amorphous In-Ga-Zn oxide (In:Ga:Zn = 5:1:6), Zn atom (bonded to 5 O at 1.98 to 2.16 Å), defect-free, quenched sample 7 by LAK on r²SCAN geometries (remark: such values missed their lab check; a learned potential made the glass) => ⁶⁷Zn NQCC (C_Q) 20.0 MHz
anatase TiO2 in I41/amd, Er on Ti's site by DD-RSH-CAM (remark: a charge may not be stable; this method missed its lab check; 4f levels left out) => transition level ε(+/0) measured from the VBM 1.63 eV, transition level ε(+/0) measured down from the CBM 3.03 eV
MgZn₃Se₄ in P4̄3m, point defect Pd_{Mg}, atomically ordered alloy by DD-RSH-CAM => d_min(Pd–Se), q = +1 2.46 Å, displacement of Pd from the lattice site in charge state +1 0.01 Å, d_min(Pd–Se), q = 0 2.50 Å, displacement of Pd from the lattice site in charge state 0 0.21 Å, d_min(Pd–Se), q = -1 2.55 Å, displacement of Pd from the lattice site in charge state -1 0.02 Å
amorphous In-Ga mixed oxide with a molar In-to-Ga ratio of 1:1, In atom (with a share of the trapped electrons; neighbours O at 2.08, 2.11 and 2.27 Å; nearest metal Ga at 2.65 Å; 1.47 Å from the defect) at an O vacancy with one H 3.3 Å away (charge -1; as H on metal; the missing O was bonded to 1 In and 2 Ga; the metals nearest to the vacant site are In at 1.5 Å, Ga at 1.7 Å, Ga at 2.7 Å, Ga at 3.5 Å and In at 3.7 Å) by LAK on r²SCAN geometries (remark: such values missed their lab check, which had only other elements; a learned potential made the glass; metals trap two of the electrons, and in HSE06 such forms are almost never as stable as charge +1) => ¹¹⁵In NMR quadrupolar coupling parameter C_Q -431 MHz, EFG asymmetry parameter η 0.82
interstitial H near the interface of Hf0.5Zr0.5O2/SiO2 on Si(001), 0.6 Å into the amorphous SiO2 from interface 2, the first interface of SiO2 with Hf0.5Zr0.5O2, bonded to 1 O at charge +1, bonded to 1 Hf at charge -1 by TASK (remark: one site in one model; its depth differs with its charge; the same calculation in HSE06 missed its lab check) => energy of the +1/-1 charge transition level above the valence-band maximum of silicon 0.04 eV
rock-salt magnesium oxide, point defect Ag_{Mg}, total spin moment of 1 μB in the +2 charge state and 2 μB in the +1 charge state by HSE (remark: such values missed their lab check) => PL band width W(0 K) for electron capture by the +2 state 0.75 eV
reaction RuCl2(CO)3* → RuCl2(CO)2* + CO* on Ru/Si-terminated CsCl-type RuSi(110) precovered with 6.2 CH3 per nm², supercell area of 0.97 nm² by harmonic transition-state theory on optB88-vdW//rev-vdW-DF2 (remark: the same calculation in rev-vdW-DF2 missed its lab check on clean surfaces' barriers; the surface itself rearranges; the layer rearranges into a higher form than its reference, and a lower one may exist; an adsorbed state may be short-lived; may be too fast, as any rise to the separated fragments isn't counted) => lg(k_fwd/s⁻¹) at 200 °C 6.5, lg(k_fwd/s⁻¹) at 300 °C 7.6, lg(k_fwd/s⁻¹) at 400 °C 8.4
OH-terminated amorphous InGaZnO₄ (6.9 OH nm⁻²), gain peak (mostly the O-H stretch of OH bonded to Ga) in the infrared difference spectrum (after less before, reacting groups only, field normal to the surface, 20 cm-1 line width) of the step O-ZrCl3* + H2O → O-ZrCl2(OH)* + HCl (earlier: ZrCl4 binds at O-H and loses Cl as HCl), 1.2 nm² surface cell by r²SCAN+rVV10 (remark: such values missed their lab check in r2SCAN+rVV10; one small patch, and a learned potential made the glass; other bonds also changed, which the equation doesn't show; the product may have lower forms) => harmonic frequency ω 3814 cm^-1
clean Si₀.₅Ge₀.₅(100) with the p(2×2) buckled-dimer reconstruction, one impact of a neutral 50 eV Ar atom, off-normal angle 55°, line of incidence missing the top Ge by 1.65 Å and Ge at 1.5 Å below the top by 1.99 Å, substrate at 0 K, z measured downward from the highest host atom, z < 0 above by r²SCAN molecular dynamics (remark: one trajectory, not a mean) => instantaneous penetration depth of the projectile at 26.7 fs -1.15 Å, instantaneous penetration depth of the projectile at 31.1 fs -0.93 Å, instantaneous penetration depth of the projectile at 42.9 fs -0.51 Å, instantaneous penetration depth of the projectile at 50.1 fs -0.54 Å, instantaneous penetration depth of the projectile at 75.9 fs -1.44 Å, instantaneous penetration depth of the projectile at 96.2 fs -2.69 Å
amorphous Ga-Zn mixed oxide with a molar Ga-to-Zn ratio of 1:2, O atom (bonded to 2 Ga and 2 Zn; 2.98 Å from the defect) at an O vacancy holding one H (charge +1; as H on metal; the missing O was bonded to 2 Ga and 1 Zn; nearest metals Zn at 1.9 Å, Ga at 2.0 Å, Ga at 2.4 Å, Zn at 3.2 Å and Ga at 3.3 Å) by r²SCAN (remark: such values missed their lab check; a learned potential made the glass; the sign means little, as η is near 1) => ¹⁷O quadrupole coupling constant (C_Q) 2.40 MHz, EFG asymmetry parameter η 0.97
GaAlSb₂ in P4̄m2, point defect P_{Ga}, atomically ordered alloy by HSE (remark: spin-orbit coupling matters here, and is left out) => transition level ε(+/0) measured from the VBM 0.60 eV, transition level ε(+/0) measured down from the CBM 0.49 eV
GaN in the flat-layer P6_3/mmc-type hexagonal structure (planarity imposed), 33.3% of cation sites occupied by Lu, lattice-matched in plane to wurtzite (0001), biaxially strained by -1%, one SQS supercell (Ga₃₂Lu₁₆N₄₈) by GGA-PBEsol (remark: not checked against measurements) => unit-cell edge length a 3.325 Å, lattice constant c 5.139 Å
clean (001) surface of Si₀.₇₅Ge₀.₂₅, 2×1-reconstructed, band of the Si-H stretch of SiH bonded to two Cl and Si (one mode per cell) at the reacting site after the step SiH2Cl2(g) → SiHCl2* + H* (at the two atoms of one dimer (bare Si and bare Si)), 2.4 nm² surface cell by r²SCAN+rVV10 (remark: not checked against measurements; the product may have lower forms) => infrared band strength per cell for out-of-plane polarisation 0.3 km/mol
addition reaction MoO₂Cl₂ + HF → MoO(OH)Cl₂F in the gas phase by transition-state theory with Eckart tunneling on PBE0-D3(BJ)//ωB97X-D3(BJ) (remark: not checked against measurements; may be far slower at low pressure) => log₁₀ of the second-order rate constant (cm³ molecule⁻¹ s⁻¹) in the infinite-pressure limit at 100 °C -21.1, log₁₀ of the second-order rate constant (cm³ molecule⁻¹ s⁻¹) in the infinite-pressure limit at 200 °C -19.5, log₁₀ of the second-order rate constant (cm³ molecule⁻¹ s⁻¹) in the infinite-pressure limit at 300 °C -18.4, log₁₀ of the second-order rate constant (cm³ molecule⁻¹ s⁻¹) in the infinite-pressure limit at 400 °C -17.6
NbSi2 in P6222, V migration by the vacancy mechanism, on Nb's site, paired with a vacancy of Nb by r²SCAN => Bader charge on V at the saddle point 0.90 e, μ(V) at the transition state 0.01 μ_B, transition-state relaxation volume -2.1 Å^3, shortest V-Si interatomic distance at the saddle point 2.40 Å
gaseous GaCl(NH2)2, name: diamidochlorogallium by binary-encounter-Bethe (BEB) theory on G0W0 levels//ωB97X-D3(BJ) (remark: not checked against measurements) => total ionisation cross section σ_ion for 10 eV electrons 0.0206 Å², total ionisation cross section σ_ion for 12 eV electrons 0.472 Å², total ionisation cross section σ_ion for 15 eV electrons 1.94 Å², total ionisation cross section σ_ion for 20 eV electrons 4.50 Å², total ionisation cross section σ_ion for 30 eV electrons 8.01 Å², total ionisation cross section σ_ion for 50 eV electrons 10.9 Å²